DFT results

compound	space group	theory	result
Sr2Mg4AlSn3	P-4m2, tetragonal	DFT-r2SCAN	ε_2 at 3 eV excluding the intraband (Drude) term 24; ε_2 at 5 eV excluding the intraband (Drude) term 4.3
HfFe4Rh	F-43m	DFT-r2SCAN	absolute local spin moment on Hf including SOC 0.38 μB; absolute local spin moment on Fe including SOC 2.72 μB; absolute local spin moment on Rh including SOC 0.94 μB; net spin magnetisation including spin-orbit coupling 10.73 μB per formula unit